DFT results

1. CBiO₃ [R3̄m]: rVV10 theoretical minimum direct band gap 1.640 eV
2. ordered In₀.₆Al₀.₄P₀.₈Sb₀.₂ [R3m], (112̄0) slab, 4.1 Å thick: HSE06 hybrid DFT theoretical minimum direct band gap 2.623 eV
3. ordered ReS₀.₅Se₁.₅ [P1̄], isolated sheet, 3L: r2SCAN+D3(BJ) theoretical minimum direct band gap 1.305 eV
4. Mg2Pb2Se3Te [P1]: HSE06 hybrid DFT theoretical minimum direct band gap 1.966 eV
5. HfSSe [P2₁/m], isolated sheet, layer number N = 1: MGGAC theoretical minimum direct band gap 1.416 eV
6. ordered In₀.₈Ga₀.₂P₀.₂Sb₀.₈ [Cm], (010) slab, 8.9 Å thick: HSE06 hybrid DFT theoretical minimum direct band gap 1.515 eV
7. CsClF₆ [R3̄], (112̄0) slab, 15.8 Å thick: r2SCAN+SOC theoretical minimum direct band gap 3.524 eV
8. CdO [P63/mmc], (0001) surface, 9.5 Å film: HSE12 theoretical minimum direct band gap 2.054 eV; vs observed: CdO (Fm-3m): smallest direct gap 2.26 eV (polycrystal, optical, degenerate n-type, annealed at 900 C, Burstein-shifted, photocurrent spectroscopy)